Computed values

WC gives Si2CGe (P-4m2) (+2% biaxial strain in the (001) plane) a D(E) averaged from about 0.2 eV below to about 0.2 eV above EF of 0.145 states/eV per atom.
DFT (PBEsol) gives orthorhombic ordered Si1.5Ge0.5C (Imm2, #44) (-4.5% biaxial strain in the (001) plane, other dimensions held) a D(E) averaged from about 0.2 eV below to about 0.2 eV above EF of 0.133 states/eV per atom and a mean in-plane stress σ∥ (positive = tensile) of -20.10 GPa.
DFT (PBEsol) gives monoclinic NbMo3As4 (Pm, #6) (-1% biaxial strain in the (001) plane) a D(E) averaged from about 0.2 eV below to about 0.2 eV above EF of 0.588 states/eV per atom, a strain energy of 2.201 meV atom⁻¹ and a mean in-plane stress σ∥ (positive = tensile) of -2.157 GPa.
DFT (PBEsol) gives monoclinic Sb2RuFeO6 (C2/m, #12) a D(E) averaged from about 0.2 eV below to about 0.2 eV above EF of 0.686 states/eV per atom, a spin polarization ratio near the Fermi energy of -27.11 % and a maximum site-projected spin moment of 3.198 μB.
DFT (PBE) gives hexagonal Y2MoN2O2 (P-6m2, #187) (at 2.5 GPa) a D(E) averaged from about 0.2 eV below to about 0.2 eV above EF of 0.233 states/eV per atom and a maximum site-projected spin moment of 0.770 μB.
r2SCAN meta-GGA predicts that rhombohedral CrVO3 (R3c, #161) (+1% biaxial strain in the (0001) plane) has a D(E) averaged from about 0.2 eV below to about 0.2 eV above EF of 0.355 states/eV per atom, a spin polarization ratio near the Fermi energy of -100 % and a maximum site-projected spin moment of 2.222 μB.
DFT (PBE) gives B2 AlNi (Pm-3m) (on the lattice of AlCu) a D(E) averaged from about 0.2 eV below to about 0.2 eV above EF of 0.464 states/eV per atom, a ⟨vF⟩ of 6.938 10⁵ m/s and a maximum site-projected spin moment of 0.000 μB.
LDA (VWN) predicts that tetragonal CuSn3O4 (P4mm, #99) (+1.6% biaxial strain in the (001) plane) has a D(E) averaged from about 0.2 eV below to about 0.2 eV above EF of 0.229 states/eV per atom.